First-principles data

MgZn₅Se₆ [#25], neutral Zn vacancy (site 1 of 3), 24-atom cell, chemical potentials of the pure elements
functional: PET-OMat-S (machine-learned potential)
formation energy E_f: 3.37 eV

YInScAlN₄ [#10]
functional: revPBE
remark: doubtful: it includes the strain energy of another functional's geometry
mixing enthalpy with respect to P2/m Y₂ScAlN₄ and P2/m In₂ScAlN₄: -30.87 meV atom⁻¹

CaSr₃, (111) film, ~14 Å thick, outermost Ca replaced by La
functional: PBE
vacuum work function: 2.75 eV

InGaSeTe [P3m1]
functional: PET-MAD-S 1.6+D3(BJ) (machine-learned potential)
frequency of the lowest Γ-point optical mode (negative values denote imaginary frequencies): 18.53 1/cm